Crystal, Symmetry, Case, Method, Shortest distance between the two Si atoms [Å]
Ir8O15Si, P1, mid pair, DFT (PBEsol), 2.794
ordered Y2Ru3Si0.5Ge4.5, P1, mid pair, r2SCAN meta-GGA, 3.674